DFT results

Compound, Symmetry, Case, Functional, Remark, Result
the second intermediate in the aqueous cleavage of the Si-Si bond of SiH2(OH)-SiH2CH3 (a cluster model of carbon-doped silicon) by F⁻, -, "3 further explicit waters, etchant at 1 mol/L, associative path; at this point: with the bond broken and a new group on the center", ωB97M-V/SMD//B3LYP-D4, -, intrinsic atomic orbital (IAO) charge on the Si center 1.44 e; charge of the departing Si atom in the intrinsic atomic orbital basis -0.01 e; Si–F Wiberg index for the newly created bond 0.60
SiO₂/4H-SiC stack with (0001) and (000-1) interfaces, -, O atom (bonded to 2 Si at 1.59 to 1.63 Å with an angle of 127°; 1.6 Å from the defect's centre; 2.8 Å into the amorphous SiO2 from the interface at the Si face (0001) of 4H-SiC) at a Si dangling bond (backed by three O) (charge +1; 4.3 Å into the amorphous SiO2 from the interface at the Si face (0001) of 4H-SiC) in a stack, HSE06 hybrid DFT, one small model of the interface, "q_O (IAO, ground state) -0.90 e"
h-boron nitride, "P6₃/mmc, No. 194", Ag at an interstitial site (Agᵢ), r2SCAN+rVV10 with HSE06 band edges, a lower state may be missing; such peaks were too low in GaN, emission maximum assuming radiative hole capture by a center of charge 0 3.30 eV
amorphous InGaZnO4, -, "O atom (bonded to 1 In and 3 Zn; 3.74 Å from the defect) at an O vacancy holding one H (charge -1; as H on metal; the missing O was bonded to 1 In and 3 Zn; nearest metals Zn at 1.7 Å, Zn at 1.9 Å, Zn at 2.6 Å, In at 3.1 Å and Ga at 3.3 Å)", HSE06 on r2SCAN geometries, "such values missed their lab check; a learned potential made the glass; metals trap two of the electrons, and in HSE06 such forms are almost never as stable as charge +1", ¹⁷O quadrupole coupling C_Q (eQV_zz/h) -2.44 MHz
the gas-phase dissociation RuO2Br → RuO2 + Br, -, -, CCSD(T)//ωB97X-D3(BJ), not checked against measurements; some of this molecule's thresholds have a large triples correction, ΔE_diss(0 K) 2.82 eV
gas-phase reaction TiMe4 + NH3 → TiMe3(NH2) + CH4, -, -, ωB97M-V//PBE0-D3(BJ), not checked against measurements; the barrier from the reactants' complex may be much higher, "enthalpy of activation at 298 K (one step, relative to separated reactants) 57.2 kJ mol⁻¹; one-step Gibbs free energy barrier at 298 K and 1 bar relative to the separated reactants 101 kJ mol⁻¹; one-step Gibbs free energy barrier at 500 K and 1 bar relative to the separated reactants 130 kJ mol⁻¹; one-step Gibbs free energy barrier at 700 K and 1 bar relative to the separated reactants 157 kJ mol⁻¹"
non-crystalline HfO₂ with 6.7 surface OH groups per square nanometer, -, "reaction HfCl4 → HfCl3* + Cl* at a full inhibitor layer of butanethiol (bound by BuSH + OH* → C4H9S* + H2O; 3.3 per nm²), A = 1.19 nm² per cell", optB88-vdW//r2SCAN+rVV10, not checked against measurements; one patch of a glass that a learned potential made, ΔEr for forming the adsorbed products from the non-interacting reactants -0.83 eV
amorphous phase of In-Ga-Zn-O with 5:1:3 cation stoichiometry, -, "In atom (bonded to 5 O and 1 H; to 5 O without the defect; 1.91 Å from the defect) at interstitial H (charge -1; as H on metal; nearest metals In at 1.9 Å, In at 1.9 Å, In at 2.5 Å, In at 2.8 Å and Zn at 3.3 Å)", HSE06 on r2SCAN geometries, "such values missed their lab check, which had only other elements; a learned potential made the glass; usually not the lowest form at this charge", ¹¹⁵In nuclear quadrupole coupling constant (C_Q) 179 MHz
substitutional Cl on the O site in amorphous In-Ga-O (In:Ga = 1:1), -, "O site with d(O–Ga) = 1.83 Å and d(O–In) = 2.11, 2.16 Å in the defect-free cell, εF at CBM, μ = ½E(Cl₂) and ½E(O₂)", HSE06 hybrid DFT, a learned potential made the glass; not checked against measurements; one site in one model, formation energy in charge state +1 1.98 eV; formation energy in charge state -1 3.83 eV
"Hf₀.₅Zr₀.₅O₂ (polar orthorhombic, Pca2_1) co-doped with Al on 6.25% and Y on 6.25% of cation sites, with charge-compensating vacancies on 3.12% of the O sublattice", -, "fully relaxed Hf₁₄Zr₁₄Al₂Y₂O₆₂ supercell, one special quasi-random structure", DFT (PBEsol), not checked against measurements, calculated band gap (counting any defect levels) 3.5 eV
wurtzite GaN co-doped with Ca (8.33% of cation sites) and Hf (8.33% of cation sites), -, "film orientation (0001), 0% biaxial strain, Ga₄₀Ca₄Hf₄N₄₈ simulation cell, one quasi-random structure", r2SCAN+rVV10, not checked against measurements, unit-cell parameter a 3.262 Å; unit-cell parameter c 5.223 Å
cyclic surface species [C(C(CH₂)₂)CH(O)CHC(CH)CHCH] on Ru(0001), -, -, r2SCAN+rVV10//rev-vdW-DF2, the same calculation in rev-vdW-DF2 missed its lab check, "formation energy taking CH₄(g), H₂O(g) and H₂(g) as reference states 9.07 eV"
gaseous W(CO)3(SMe2), -, name: tricarbonyl(dimethyl sulfide)tungsten, ωB97M-V//ωB97X-D3(BJ), not checked against measurements, adiabatic ionization energy (AIE) 6.87 eV
amorphous In-Zn-O with In:Zn = 1:1, -, "In atom (neighbours O at 2.14, 2.17, 2.25, 2.32 and 2.41 Å; H at 1.81 Å; nearest metal Zn at 3.06 Å; 1.81 Å from the defect) at an O vacancy holding two H (charge 0; as two H on metals; the missing O was bonded to 4 In; nearest metals In at 2.1 Å, In at 2.2 Å, In at 2.2 Å, In at 2.3 Å and Zn at 3.5 Å)", LAK on r2SCAN geometries, "such values missed their lab check, which had only other elements; a learned potential made the glass", ¹¹⁵In nuclear quadrupole coupling constant (C_Q) -303 MHz; electric field gradient asymmetry parameter 0.47
CHCHCHCHCHC* → CHCHCHCHC* + CH* step on the Al-terminated (110) facet of γ-TiAl, -, -, optB88-vdW//rev-vdW-DF2, not checked against measurements, "reaction energy E_rxn, non-interacting separate adsorbates -0.81 eV"
AlF overlayer on CoAl(110) with both Al and Co exposed, -, in-plane cell area 0.91 nm², rev-vdW-DF2, the surface itself rearranges, surface work function at 15.4 adsorbates/nm² 4.67 eV
N₂ adsorbed on the clean TiN(100) surface, -, "molecular adsorption, coverage 0.86 nm⁻²", r2SCAN+rVV10, the program warned about an electronic state, "total Bader charge summed over the adsorbate atoms, net of nuclear charge -0.22 e; Φ(with adsorbate) − Φ(without adsorbate) 0.21 eV"
gas-phase DEA channel Re(OH)₄ + e⁻ → Re(OH)₃ + OH⁻, -, -, r2SCAN-D4//ωB97X-D3(BJ), not checked against measurements, thermodynamic threshold energy at 0 K 1.82 eV
amorphous phase of In-Ga-Zn-O with 2:1:3 cation stoichiometry, -, "In atom (with a share of the trapped electrons; neighbours O at 2.16, 2.17, 2.23, 2.28 and 2.31 Å; nearest metal Ga at 2.87 Å; 2.14 Å from the defect) at an O vacancy (charge 0; the missing O was bonded to 2 In, 1 Ga and 1 Zn; nearest metals Ga at 1.7 Å, In at 2.1 Å, In at 2.4 Å, Zn at 2.7 Å and Zn at 2.9 Å)", HSE06 ΔSCF on r2SCAN geometries, not checked against measurements; a learned potential made the glass; it may ionize in a larger cell, In 3d BE shift vs. mean In BE of the defect-free film -0.80 eV
nitrogen vacancy (V_N) in the vicinity of the SiO₂/GaN(11̄00) interface, -, "GaN side of interface 2, d = 0.6 Å, NN = 3 Ga + 1 Si", HSE06 hybrid DFT, one site in one model; the defect moves or rebonds away from this site; this method missed its lab check, "isotropic Si-29 hyperfine coupling constant of the atom with the largest spin density, charge state 0 -710.0 MHz"
"aqueous-phase reaction of HF, aided by H₃O⁺, with the silicon nitride model compound Si(NH₂)₃-NH₂ to break the Si–N bond", -, "with 3 extra water molecules treated explicitly, 1 mol L⁻¹ preassembled etchant, via an associative pathway", r2SCAN-D4/SMD//B3LYP-D4, this method missed its lab check, "Gibbs free energy of the reactant complex relative to the separated reactants at 25 °C -49.2 kJ mol⁻¹; Gibbs free energy of the first transition state (Si-O bond formation) relative to the separated reactants at 25 °C -37.7 kJ mol⁻¹; relative Gibbs energy of intermediate 1 (adduct, 25 °C, separated reactants = 0) -83.6 kJ mol⁻¹; ΔG of TS2 vs. separated reactants (H transfer, 25 °C) -75.1 kJ mol⁻¹; relative free energy at 25 °C of the adduct formed as the second intermediate, with the sum of the isolated reactants set to zero -108.6 kJ mol⁻¹; Gibbs free energy of TS3 (2 H transfers) relative to the separated reactants at 25 °C -102.3 kJ mol⁻¹"
the gas-phase dissociative electron attachment e⁻ + CF3CF2CH3 → CH3CF2 + CF3⁻, -, "parent molecule: 1,1,1,2,2-pentafluoropropane", r2SCAN-D4//ωB97X-D3(BJ), not checked against measurements, thermodynamic threshold energy at 0 K 2.22 eV
monoclinic zirconium dioxide, "P2₁/c, No. 14", "O self-interstitial (Oᵢ), charge -1, spin 1/2, about C1 symmetry, nucleus: Zr with 8 O at 2.07 to 2.36 Å, 2.21 Å from the atom with the most spin", HSE06 hybrid DFT, this charge is never the stable one; the isotropic part is numerically unsure by about 3 MHz; the isotropic part lacks core polarization, ⁹¹Zr principal hyperfine coupling constant of smallest magnitude 11.7 MHz; ⁹¹Zr principal hyperfine coupling constant of intermediate magnitude 12.5 MHz; A(⁹¹Zr) principal value (largest in magnitude) 13.5 MHz
trimolybdenum silicide, "Pm3̄n, No. 223", "bound H–vacancy pair, with the vacancy on the Si site,, H coordination: 3 Mo, incl. E_f(V_Si) vs. elemental Si, H source: H₂ gas", r2SCAN+rVV10 on rescaled r2SCAN geometries, not checked against measurements, dissolution energy neglecting zero-point vibrations 3.48 eV; solution energy with zero-point vibrational energy (ZPVE) evaluated at the r2SCAN level 3.51 eV